First-principles data

clean (001) face of TiSi2 in the C54 structure, surface Ti atom (bonded to 6 Si, and to C of the adsorbate; 0.1 Å above the adsorbate-free surface's top heavy atom) beside reacted Mo(CO)6 (split into C6MoO5 (on Si and Ti) and O (on Si and Ti)), adsorbed at a surface density of 0.64 × 10¹⁴ per cm² by r2SCAN on r2SCAN+rVV10 geometries (remark: the thin slab distorts; the surface is metastable, as it has a lower form; other products may be lower) => initial-state Bader charge of Ti (no core hole) 1.34 e, Bader charge of Ti with the core hole (hole charge included) 0.94 e
bare, unpassivated (101) surface of the anatase polymorph of TiO2, surface Ti atom (bonded to 4 O, and to 2 F of the adsorbate; 0.8 Å below the adsorbate-free surface's top heavy atom) beside reacted NF3 (split into NO (with O from the slab, with no bond to the surface) and 3 × F (on Ti)), adsorbed at a surface density of 0.86 × 10¹⁴ per cm² by r2SCAN on r2SCAN+rVV10 geometries (remark: other products may be lower) => initial-state Bader charge of Ti (no core hole) 2.35 e, Bader charge of Ti with the core hole (hole charge included) 2.15 e